Computed values

Within RPBE//rev-vdW-DF2, decomposition of adsorbed CCCCC to adsorbed CCCC and adsorbed atomic carbon on Ni/Si-terminated NiSi(111) (remark: not checked against measurements; the surface itself rearranges) is found to have a reaction energy (each species adsorbed separately) of 0.01 eV.

Within HSE06 (relaxed in HSE06), amorphous gallium zinc oxide (Ga:Zn = 5:1 in atomic ratio) with interstitial hydrogen (174-atom sample no. 1, Fermi level at the conduction band minimum, against ½H2) (remark: a learned potential made the glass; not checked against measurements) is found to have a formation energy at the most stable site (charge +1) of -0.54 eV and a formation energy at the most stable site (charge -1, counting only the hydride at -1) of 0.29 eV.

Within DD-PBE0, interstitial O₂ in amorphous In-Ga-O (In:Ga = 1:5) (at a site beside a void where it rests at charge 0 as a triplet O2 molecule, with O bonded to no metal, and O bonded to no metal, Fermi level at the conduction band minimum, against O2 gas) (remark: a learned potential made the glass; not checked against measurements, and a related check on crystals missed; without dispersion; one site in one model) is found to have a formation energy (charge 0) of 1.20 eV.

Within RPBE, the Σ57 (227)[1-10] symmetric tilt grain boundary in fcc Al (remark: not checked against measurements) is found to have a work of separation of 1.45 J/m².

Within r2SCAN+rVV10, a freestanding (001)-oriented monoclinic ZrO₂ (P21/c) thin film with a thickness of 6 cation layers (with 2 × (O replaced by 2 F) on each face per 27 Å² cell) (remark: not checked against measurements) is found to have a change from the bulk in the spacing between cation layers 1 and 2 (counted from the surface, mean of both faces) of 0.3 %, a change from the bulk in the spacing between cation layers 2 and 3 (counted from the surface, mean of both faces) of -0.8 % and a change from the bulk in the spacing between cation layers 3 and 4 (counted from the surface, mean of both faces) of -0.5 %.

Ba-doped, O-deficient tetragonal Hf₀.₅Zr₀.₅O₂ (P42/nmc) with Ba on 6.25% of cation sites and compensating vacancies on 3.12% of O sites (stress-free, one quasi-random Hf15Zr15Ba2O62 cell) was studied in r2SCAN+rVV10 (remark: the tetragonal cell is distorted, and is tetragonal only on average), where its mean Bader charge of Ba equals 1.55 e, its mean Bader charge of Hf equals 2.72 e, its mean Bader charge of Zr equals 2.69 e and its mean Bader charge of O equals -1.36 e.

Within a mean-field microkinetic model on RPBE//rev-vdW-DF2 (worse than guessing on published processes), the RhAl film grown by thermal ALD from successive Rh(CH₂CHCH₂)(CO)₂, Al(CH₃)₂Cl and H₂ exposures, in that order, on Al/Rh-terminated RhAl(110) (doses: 10 Pa for 2 s then 100 Pa for 10 s then 100 Pa for 10 s, with 5 s purges) (remark: this model missed its lab check; the model has no sink for the precursor's carbon, so any that stays limits growth; no growth of RhAl, with solid C favoured; that may be false, as this functional puts deposition too far uphill; not yet steady) is found to have a net Al growth per cycle (100 °C) of 0.00 atoms/nm² and a net Rh growth per cycle (100 °C) of 0.084 atoms/nm².

the aqueous Si(NHSiH₃)₂(OH)-OSiH₃ + HF reaction (Si–O cleavage, silicon oxynitride cluster model) (3 further explicit waters, etchant at 1 mol/L, associative path) was studied in PBE0-D3(BJ)/SMD//B3LYP-D4 (remark: this method missed its lab check; the change with temperature is unreliable), where its log10 of the Eyring rate per bond in s⁻¹ (80 °C, 1 mol/L of etchant) equals 3.0.

β-phase Si₃N₄(0001) with 6.0 OH and 6.0 NH per square nanometre and NH₂ adsorbed on it (coverage 0.67 per nm², intact) was studied in r2SCAN+rVV10 (remark: the surface is metastable, as it has a lower form), where its deformation energy of the surface equals 0.16 eV, its deformation energy of the adsorbate equals 0.00 eV, its interaction energy of the deformed adsorbate and surface equals -0.71 eV, its nonlocal dispersion term of the adsorption energy equals -0.09 eV, its zero-point energy change on adsorption equals 0.10 eV and its highest harmonic wavenumber of the adsorbate equals 3488 cm-1.

An O atom (in CO; bonded to C; one of 2 alike) of reacted W(CO)6 (split into C4O4W (on Al and Ru) and 2 × CO (on Ru)) on bare RuAl (110) substrate (coverage 1.00 per nm²) was studied in r2SCAN ΔSCF on r2SCAN+rVV10 geometries (remark: its lab check passed, but had no case like this; other products may be lower), where its core-level O 1s binding energy (from the Fermi level, calibrated to one measured line) equals 531.64 eV.

atomic F adsorbed on bare Ir(111) (coverage 0.98 per nm²) was studied in rev-vdW-DF2 (remark: the same calculation in r2SCAN+rVV10 missed its lab check), where its adsorption energy (negative if bound) equals -3.60 eV and its adsorption energy (against half a free F2 molecule) equals -2.42 eV.

Within HSE, O vacancy decorated with 2 F atoms near the amorphous SiO₂/amorphous InGaZnO₄ interface (2.2 Å into the amorphous InGaZnO4 from interface 1) (remark: one site in one model) is found to have a net spin moment (charge state 0) of 0.00 μB.

the Cl–K pair (neutral atoms, isolated) (lowest electronic state found) was studied in scalar-relativistic r2SCAN, where its energy of the next electron configuration found above the lowest (0.7 Å apart) equals 0.07 eV, its energy of the next electron configuration found above the lowest (0.8 Å apart) equals 0.71 eV, its energy of the next electron configuration found above the lowest (0.9 Å apart) equals 0.10 eV, its energy of the next electron configuration found above the lowest (1 Å apart) equals 0.52 eV, its energy of the next electron configuration found above the lowest (1.1 Å apart) equals 0.26 eV and its energy of the next electron configuration found above the lowest (1.2 Å apart) equals 0.72 eV.

Within LAK, the H_O substitution in the TiN(001)/amorphous HfO₂/TiN(001) sandwich containing 5.2 extra O per nm² (9.5 Å from the electrode's outer plane at interface 1, in the amorphous HfO2, at a site bonded to 4 Hf, 8.6×10¹³ per cm²) (remark: one site in one model; includes a wider rearrangement of the stack; not checked against measurements) is found to have a formation energy at the electrode's Fermi level (against H2 molecules and O2 molecules) of 4.24 eV.

an extra La atom in amorphous Al2SiO5 (charge +3, Fermi level at mid-gap, mean over cells' lowest sites) was studied in r2SCAN+rVV10 on r2SCAN geometries (remark: not checked against measurements; a learned potential made the glass), where its solution energy (against bulk La) equals -4.22 eV and its solution energy (against a free La atom) equals -8.44 eV.

the gas-phase dissociative ionization e⁻ + SnH(OH)2 → SnH(OH) + OH⁺ + 2 e⁻ was studied in r2SCAN-D4//ωB97X-D3(BJ) (remark: not checked against measurements), where its thermochemical threshold energy at 0 K equals 15.48 eV.

N at the coincidence-site-lattice interface Rh(111)/bcc Ta(110) (most stable interstitial site, one solute atom per 0.75 nm², matched at 6:5 surface cells, rotated by 19.5°, Ta strained by -0.4% and -2.4%) was studied in r²SCAN (remark: not checked against measurements; an idealized interface, with no sites tried inside the Ta), where its segregation energy from an interstitial site in bulk Rh (negative if bound) equals -3.54 eV.

Within r²SCAN, an In atom (bonded to 5 O; 2.71 Å from the defect) at an O vacancy holding two H (charge +2; as one H on metal and a hydroxyl; the missing O was bonded to 2 In, 1 Ga and 1 Zn; nearest metals Ga at 1.7 Å, Zn at 2.2 Å, In at 2.3 Å, In at 2.3 Å and In at 3.7 Å) in InGaZnO₄ quenched into the amorphous state at 270 K ps⁻¹ (remark: such values missed their lab check, which had only other elements; a learned potential made the glass) is found to have a quadrupole coupling C_Q of ¹¹⁵In of -336 MHz and a field-gradient asymmetry η of 0.24.

The reaction Ru(EtCp)2 → C14H17Ru* + H* (by C-H scission; Ru(EtCp)2 = bis(ethylcyclopentadienyl)ruthenium) on bare WC(0001), ending in W (0.88 nm² cell, gas at 10 Pa) was studied in transition-state theory on optB88-vdW//r2SCAN+rVV10 (remark: r2SCAN+rVV10 missed its lab check on sticking probabilities; crowded by its periodic images; the adsorbed molecule has a nearly broken bond), where its log10 of the net rate per site in s⁻¹, ignoring competing reactions (150 °C) equals 4.2, its log10 of the net rate per site in s⁻¹, ignoring competing reactions (250 °C) equals 4.1, its log10 of the net rate per site in s⁻¹, ignoring competing reactions (350 °C) equals 4.1 and its log10 of the net rate per site in s⁻¹, ignoring competing reactions (450 °C) equals 4.1.

Within PBEsol on HSE06 geometries, the point defect Hᵢ in rutile (titania) (charge 0, spin 1/2, about C1 symmetry, nucleus: O with 3 Ti at 1.88 to 1.98 Å, 1.98 Å from the atom with the most spin) is found to have an isotropic ¹⁷O hyperfine coupling a of 4.57 MHz, an axial ¹⁷O hyperfine coupling b (A∥ = a + 2b) of -2.32 MHz, a quadrupole coupling eQVzz/h of ¹⁷O of 0.86 MHz and a net spin on the atom (in its Voronoi cell) of 0.014 electrons.

Within CCSD(T)//ωB97X-D3(BJ), the unimolecular decomposition of TaHCl₂(g) to TaHCl(g) and Cl(g) (remark: not checked against measurements; a ground state's spin is unsure) is found to have a bond dissociation energy at 0 K of 5.27 eV.

a single Mo adatom on Ru(0001) covered by one pseudomorphic Re layer was studied in GGA-PBEsol (remark: the same calculation in r2SCAN+rVV10 missed its lab check on metal adatoms; the added element's arrangement is assumed), where its adsorption energy from the free atom (negative if bound) equals -6.195 eV.

the Σ15 (5-12)[11-2] symmetric tilt grain boundary in CsCl-type NiAl was studied in r²SCAN (remark: not checked against measurements), where its grain boundary energy equals 1.268 J/m² and its excess volume per area equals 0.33 Å.

oxygen vacancy near the GeO₂/Ge(001) interface (1.5 Å into the amorphous GeO2 from interface 1, at a site bonded to 2 Ge) was studied in TASK (remark: one site in one model; shallow levels aren't counted), where its stable charge across the gap of Ge equals 0.00 e.